Computed values

Task: estimate the PBEsol result for mcbirneyite (copper(II) orthovanadate) (remark: doubtful: a reported test of magnetic order or of stability may not show what is said of it).
Answer: total magnetic moment per atom 0.08 Bohr magnetons per atom

Task: estimate the LDA result for a (10-10)-oriented hexagonal Co₃Ni surface (P6₃/mmc) (thickness t = 8.5 Å).
Answer: total magnetic moment per atom 1.40 Bohr magnetons per atom

Task: estimate the PBEsol result for monoclinic MnAsSe (P2₁/c).
Answer: total magnetic moment per atom 0.33 Bohr magnetons per atom

Q: What does PBEsol give for monoclinic Cu₂Ni₅ (C2/m)?
A: The total magnetic moment per atom is 0.33 Bohr magnetons per atom.